* Ba2FeF6 (space group I4/mmm): MACE-MPA-0 (machine-learned potential) (remark: doubtful: it relaxed to a cell whose proportions differ from the given one's by over 8%) elastic stiffness constant C44 14.64 GPa, Poisson's ratio (Hill) 0.361, polycrystalline longitudinal elastic wave velocity v_l 3.948 km/s, polycrystalline transverse sound velocity 1.840 km/s, Debye temperature Θ_D from the average sound velocity 242.0 K
* Fe4Pd4Pt5 (space group I4/m): SCAN+rVV10 DOS within ~0.4 eV of E_F 0.654 states/eV per atom, spin polarisation near the Fermi level -41.85 %, maximum site-projected spin moment 3.397 μ_B
* La6Co2Pd (space group P-31m), P-31m order with 33% unlike pairs: GGA-PBEsol formation energy from the elements -0.15 eV per atom
* Zr6ZnBi2 (space group P-62m): HSE elastic stiffness constant C33 152.7 GPa, elastic stiffness constant C44 73.85 GPa, Poisson's ratio (Hill) 0.261, polycrystalline longitudinal elastic wave velocity v_l 4.801 km/s, polycrystalline transverse sound velocity 2.732 km/s, Debye temperature Θ_D from the average sound velocity 320.1 K
* Hf5TiC2N4 (space group C2/m), +1.5% biaxial strain in the (001) plane, other dimensions held: GGA-PBEsol DOS within ~0.4 eV of E_F 0.286 states/eV per atom, energy difference ΔE with respect to the unstrained lattice 10.55 meV atom⁻¹, mean biaxial stress (tension positive) 9.705 GPa
* BaSr4Mg4 (space group I4/mmm): GGA-PBEsol (remark: without LO-TO splitting) top zone-centre optical mode 180 cm⁻¹
* Sc3CoAu2 (space group P4/mmm): PBEsol+SOC DOS within ~0.2 eV of E_F 0.704 states/eV per atom, maximum site-projected spin moment 0.678 μ_B, largest orbital moment magnitude on any atom 0.044 μ_B
* Mn6O (space group P-31m), -2.25% uniaxial strain along [11-20], other dimensions held: r²SCAN DOS within ~0.2 eV of E_F 1.020 states/eV per atom, energy difference ΔE with respect to the unstrained lattice 7.320 meV atom⁻¹, uniaxial stress (+ tensile, − compressive) -10.40 GPa